First-principles data

r2SCAN with the gap of HSE06, with independent particles gives Ca2 O4 Zr1 in Pbam, orthorhombic an Im(ñ) of the film at 365 nm of 0.00 and a thin-film refractive index (n) at λ = 365 nm of 2.00.

r2SCAN, with independent particles predicts that Gd3 Ni6 Si2 in Im-3m, cubic has an Im(ñ) of the film at 365 nm of 2.50 and a thin-film refractive index (n) at λ = 365 nm of 2.32.

r2SCAN+U with the gap of HSE06, with independent particles predicts that Mn2FeTaO6 in R3 has an Im(ñ) of the film at 365 nm of 0.34 and a thin-film refractive index (n) at λ = 365 nm of 2.20.

r2SCAN+rVV10, with independent particles gives Pt1 Sb2 Sr1 in Cmcm, orthorhombic an Im(ñ) of the film at 365 nm of 2.09 and a thin-film refractive index (n) at λ = 365 nm of 2.30.